DFT results

crystal; symmetry; system; method; remark; result
CH₂C(CH₂)NCCH₂* dissociation into CH₂C(CH₂)N* and CH₂C* on the Al-terminated θ-CuAl₂(001) surface; -; -; r2SCAN+rVV10//rev-vdW-DF2; "the same calculation in rev-vdW-DF2 missed its lab check; the surface itself rearranges"; transition-state energy relative to the adsorbed reactant 1.37 eV
Ti₂InC MAX phase; -; cell and coordinates from the r²SCAN meta-GGA; PBEsol + Boltzmann transport with a constant mean free path; not checked against measurements; "Δρ⊥/ρ0 (orbital, averaged over three axes, Bλ = 100 T·nm) 0.82 %; Δρ⊥/ρ0 (orbital, averaged over three axes, Bλ = 1000 T·nm) 37 %; longitudinal orbital MR (three-axis average, field × mean free path = 100 T nm) 0.085 %; longitudinal orbital MR (three-axis average, field × mean free path = 1000 T nm) 2.2 %"
cristobalite-like GeSe₂; I4̄2d; germanium-site indium; r2SCAN+rVV10; -; "N_unpaired (q = 0) 1; N_unpaired (q = -1) 0.0"
ZnTe; F-43m; In on Zn's site at the intrinsic stacking fault on (111), charge +1; DFT-r2SCAN; not checked against measurements; dopant segregation energy at the site closest to the fault plane, taken from the side of the polar fault with the lower dopant energy, negative values meaning segregation is favored -0.012 eV
perovskite polymorph of TbScO₃; -; single-domain Pnma phase at 0 K, lattice fixed at its stress-free parameters, a ≤ b ≤ c in pseudocubic notation; r2SCAN+rVV10 with PBEsol's Born charges and ε∞; -; "lowest principal static dielectric constant 21.4; middle principal value of the diagonalised static permittivity tensor 24.8; largest principal component of the total (electronic + ionic) static dielectric tensor 28.6"
cubic NiAl intermetallic; Pm3̄m; under [110] uniaxial tensile stress; DFT-r2SCAN; -; "Ni-Al bond length (most elongated bond of this type) under a tensile strain of 0% 2.477 Å; Ni-Al bond length (most elongated bond of this type) under a tensile strain of 1% 2.488 Å; Ni-Al bond length (most elongated bond of this type) under a tensile strain of 2.5% 2.506 Å; Ni-Al bond length (most elongated bond of this type) under a tensile strain of 5% 2.537 Å; Ni-Al bond length (most elongated bond of this type) under a tensile strain of 7.5% 2.571 Å"
clean molybdenum (110) surface; -; "reaction [C6H5N]H* + Mo(NtBu)2(NMe2)2 → [C6H5N]Mo(NtBu)2(NMe2)* + HNMe2 (Mo(NtBu)2(NMe2)2 = bis(tert-butylimido)bis(dimethylamido)molybdenum) at a full inhibitor layer of aniline (bound by aniline → C6H6N* + ½ H2; 2.6 per nm²), surface cell area 1.54 nm²"; r2SCAN+rVV10; not checked against measurements; "reaction energy before product desorption, relative to the separated reactants 0.24 eV; energy of the separated products relative to the separated reactants -0.55 eV"
HF/H₃O⁺-mediated cleavage of the Ti–N bond in aqueous solution (oxidised titanium nitride surface modelled as a Ti(OH)₃-NHTi(OH)₃ cluster); -; 3 additional explicit water molecules, 1 M preassociated etchant, incoming ligand binds to the metal first; LC-ωPBE-D3(BJ)/SMD//B3LYP-D4; "this method missed its lab check; the metal has fewer neighbors than in many solids, so may react far more easily than its film; the metal may hold too few waters; ωB97M-V's barriers on metals are below measured ones; forms with a further bridge, which can be much lower, were left out"; "activation free energy at 25 °C (largest rise from the reactants or any earlier minimum) 27.4 kJ/mol; log10 of the Eyring rate constant per bond (s⁻¹) at 25 °C and 1 M preassociated etchant 8.0"
*CH₃CH₂CH₂CH → *CH₃CH₂CH₂C + *H on the Ni/Si-terminated NiSi(111) facet; -; -; rev-vdW-DF2; -; "C-H bond length in the transition state (breaking bond) 1.75 Å; absolute value of the transition-state imaginary frequency, frozen slab 1047 1/cm; net Bader charge of the adsorbate at the transition state -1.71 e; ZPE correction to the forward barrier -0.17 eV"
unimolecular decomposition of the free CH₂FCF₃ cation to F + CH₂FCF₂⁺; -; parent molecule: 1,1,1,2-tetrafluoroethane; ωB97M-V//ωB97X-D3(BJ); not checked against measurements; dissociation energy D_0 1.67 eV
clean ruthenium (0001) surface; -; "reaction Ru(tmm)(CO)3 → Ru(tmm)(CO)3* (between the inhibitors; Ru(tmm)(CO)3 = tricarbonyl(trimethylenemethane)ruthenium) at a full inhibitor layer of 1,2,4-triazole (bound by triazole → C2H3N3*; 3.8 per nm²), less one molecule per cell,, 1.57 nm² slab cell, gas phase at 10 Pa"; transition-state theory on r2SCAN+rVV10; "not checked against measurements; from a constrained structure, not a true saddle; the inhibitors move aside, over an unknown barrier; the top may be a constrained point on the way into the layer; with estimated vibrations"; "common logarithm of the net per-site reaction rate in s⁻¹ at 150 °C, competition from other reactions ignored 4.2; common logarithm of the net per-site reaction rate in s⁻¹ at 250 °C, competition from other reactions ignored 4.2; common logarithm of the net per-site reaction rate in s⁻¹ at 350 °C, competition from other reactions ignored 4.1"
ferroelectric orthorhombic ZrO₂; -; sodium interstitial, μi = μi(pure element) for every species; rev-vdW-DF2 with HSE06 band edges; "a lower state may be missing; not checked against measurements"; "formation energy for EF in the middle of the band gap 2.03 eV; defect charge state q (EF at midgap) 1 e"
Al(CH₃CH(CH₂)CH₃)F* → Al(CH₃CH(CH₂)CH₃)* + F* on Al-terminated Al₃Ti(110); -; -; harmonic transition-state theory on r2SCAN+rVV10//rev-vdW-DF2; the same calculation in rev-vdW-DF2 missed its lab check on barriers; "lg(k_fwd/s⁻¹) at 200 °C 6.6; lg(k_fwd/s⁻¹) at 300 °C 7.7; lg(k_fwd/s⁻¹) at 400 °C 8.5; log10 of the site-normalized backward rate constant in s⁻¹ at unit coverages, 300 °C 11.5"
titanium-doped HfO₂ in the polar Pca2_1 phase, Ti on 6.25% of cation sites; -; -3% biaxially strained (111) film, disorder represented by a single Hf₃₀Ti₂O₆₄ SQS, concerted polarization flip via Pbcm as the oxygens pass between cations from one side of their plane to the other; HSE06 on r2SCAN+rVV10 geometries; not checked against measurements; ΔEsw (switching barrier) 141.6 meV per formula unit
sodium–osmium neutral-atom pair in isolation; -; head-on approach along the lowest potential curve found, at the stated c.m. energy; scalar-relativistic LDA; not checked against measurements; "closest-approach distance at 300 eV 0.749 Å; closest-approach distance at 1000 eV 0.531 Å; closest-approach distance at 3000 eV 0.3658 Å"
non-crystalline In-Zn oxide of metal composition In:Zn = 1:1; -; "O atom (neighbours Zn at 1.96 Å (which has 4 O), In at 2.03 Å (5 O), In at 2.13 Å (5 O); 2.53 Å from the defect) at an O vacancy (charge +2; the missing O was bonded to 4 In; nearest metals In at 2.1 Å, In at 2.3 Å, In at 2.6 Å, In at 2.7 Å and Zn at 3.0 Å)"; HSE06 ΔSCF on r2SCAN geometries; "not checked against measurements; a learned potential made the glass; includes a lasting rearrangement of the glass; without the cell's charged background, about 0.2 eV higher per unit of positive charge"; ΔBE(O 1s) relative to the O mean in the defect-free film 0.11 eV